[GGA-PBEsol] Gd3YO4F4 [Cm]: Gd–neighbour distance averaged over the 8 closest atoms = 2.370 angstrom, Y–neighbour distance averaged over the 8 closest atoms = 2.344 angstrom